DFT results

* UOsGa5 (P4/mmm, no. 123): optB88-vdW+SOC net magnetization 0.0 μB/atom
* Ti2N2Se (P-3m1): r²SCAN+D3(BJ) E_form -1.6 eV/atom
* Ba2IrCuAl4 (Amm2, no. 38), +2.4% biaxial strain in the (100) plane: r²SCAN cell volume per atom 25 Å3/atom
* Sr3LaRuZnO8 (Amm2, no. 38), +1.6% biaxial strain in the (100) plane: TM largest single-site spin moment (m_max) 1.916 μ_B